Computed values

compound  case  functional  remark  result
low-density amorphous structure of InGaZnO4 at 4.75 grams per cubic centimetre  O atom (of a hydroxyl; neighbours Ga at 1.85 Å (which has 4 O), In at 2.40 Å (5 O), In at 2.46 Å (5 O); H at 1.009 Å; 1.01 Å from the defect) at interstitial H (charge -1; as a hydroxyl; nearest metals Ga at 2.4 Å, Zn at 2.5 Å, In at 2.5 Å, Zn at 3.0 Å and In at 3.0 Å)  HSE06 on r2SCAN geometries  such values missed their lab check; a learned potential made the glass; it may ionize in a larger cell; metals trap two of the electrons, and in HSE06 such forms are almost never as stable as charge +1  electric quadrupole coupling constant C_Q of the O-17 nucleus 5.53 MHz; electric-field-gradient (EFG) asymmetry η 0.67
a-SiO2 (4.1 OH/nm²)  benzaldehyde adsorbed, 1.45 nm² cell  transition-state theory on HSE06-D3(BJ)//r2SCAN+rVV10  not checked against measurements; one patch of a glass that a learned potential made; the slab has a lower form  Arrhenius parameter Ea of molecular desorption at 250 °C 1.31 eV; log10 of the molecular desorption rate constant in s⁻¹ at 150 °C 2.9; log10 of the molecular desorption rate constant in s⁻¹ at 250 °C 5.9; log10 of the molecular desorption rate constant in s⁻¹ at 350 °C 7.9; log10 of the molecular desorption rate constant in s⁻¹ at 450 °C 9.3